amorphous Si72H23N5 at 2.150 g/cm³
functional: r2SCAN+rVV10
remark: a learned potential made the glass
Cahill-Pohl minimum thermal conductivity at 300 K: 1.1 W/(m K)
Cahill-Pohl minimum thermal conductivity at high temperature: 1.3 W/(m K)
longitudinal speed of sound: 6.92 km/s
transverse speed of sound: 3.99 km/s

glassy aluminum silicon oxynitride (Al0.7Si0.3O1.1N0.367)
functional: r2SCAN+rVV10
remark: a learned potential made the glass
Cahill-Pohl minimum thermal conductivity at 300 K: 1.4 W/(m K)
Cahill-Pohl minimum thermal conductivity at high temperature: 1.9 W/(m K)
longitudinal speed of sound: 8.15 km/s
transverse speed of sound: 4.54 km/s

glassy Zn0.74Si0.26O1.26
functional: r2SCAN+rVV10
remark: a learned potential made the glass
Cahill-Pohl minimum thermal conductivity at 300 K: 0.97 W/(m K)
Cahill-Pohl minimum thermal conductivity at high temperature: 1.1 W/(m K)
longitudinal speed of sound: 5.19 km/s
transverse speed of sound: 2.65 km/s

amorphous H50B20N18C12 at 1.810 g/cm³
functional: r2SCAN+rVV10
remark: a learned potential made the glass; the glass is under strong stress
Cahill-Pohl minimum thermal conductivity at 300 K: 1.9 W/(m K)
Cahill-Pohl minimum thermal conductivity at high temperature: 3.2 W/(m K)
longitudinal speed of sound: 9.27 km/s
transverse speed of sound: 4.84 km/s

glassy Hf0.6Al0.16Zr0.16Ta0.08O1.96
functional: r2SCAN+rVV10
remark: a learned potential made the glass
Cahill-Pohl minimum thermal conductivity at 300 K: 0.97 W/(m K)
Cahill-Pohl minimum thermal conductivity at high temperature: 1.1 W/(m K)
longitudinal speed of sound: 5.11 km/s
transverse speed of sound: 2.64 km/s

amorphous C81H19 at 2.819 g/cm³
functional: r2SCAN+rVV10
remark: a learned potential made the glass; the glass is under strong stress
Cahill-Pohl minimum thermal conductivity at 300 K: 1.9 W/(m K)
Cahill-Pohl minimum thermal conductivity at high temperature: 5.6 W/(m K)
longitudinal speed of sound: 14.8 km/s
transverse speed of sound: 9.01 km/s

glassy B0.68N0.32 (3.021 g/cc)
functional: r2SCAN+rVV10
remark: a learned potential made the glass
Cahill-Pohl minimum thermal conductivity at 300 K: 1.9 W/(m K)
Cahill-Pohl minimum thermal conductivity at high temperature: 5.1 W/(m K)
longitudinal speed of sound: 14.3 km/s
transverse speed of sound: 8.81 km/s

glassy aluminum silicon oxynitride (Al0.88Si0.12O1.213N0.231)
functional: r2SCAN+rVV10
remark: a learned potential made the glass
Cahill-Pohl minimum thermal conductivity at 300 K: 1.4 W/(m K)
Cahill-Pohl minimum thermal conductivity at high temperature: 2.0 W/(m K)
longitudinal speed of sound: 8.38 km/s
transverse speed of sound: 4.58 km/s

glassy Zr0.6Sr0.4O1.6
functional: r2SCAN+rVV10
remark: a learned potential made the glass
Cahill-Pohl minimum thermal conductivity at 300 K: 0.88 W/(m K)
Cahill-Pohl minimum thermal conductivity at high temperature: 0.98 W/(m K)
longitudinal speed of sound: 5.20 km/s
transverse speed of sound: 2.71 km/s

amorphous As40Ge20Se40
functional: r2SCAN+rVV10
remark: a learned potential made the glass; its conductivities tend to be high
Cahill-Pohl minimum thermal conductivity at 300 K: 0.32 W/(m K)
Cahill-Pohl minimum thermal conductivity at high temperature: 0.33 W/(m K)
longitudinal speed of sound: 2.61 km/s
transverse speed of sound: 1.43 km/s

glassy Si0.56Ge0.23Na0.21O1.69
functional: r2SCAN+rVV10
remark: a learned potential made the glass
Cahill-Pohl minimum thermal conductivity at 300 K: 0.88 W/(m K)
Cahill-Pohl minimum thermal conductivity at high temperature: 0.96 W/(m K)
longitudinal speed of sound: 4.73 km/s
transverse speed of sound: 2.82 km/s

amorphous Hf60Al16Zr16La8 oxide
functional: r2SCAN+rVV10
remark: a learned potential made the glass
Cahill-Pohl minimum thermal conductivity at 300 K: 0.95 W/(m K)
Cahill-Pohl minimum thermal conductivity at high temperature: 1.1 W/(m K)
longitudinal speed of sound: 4.99 km/s
transverse speed of sound: 2.66 km/s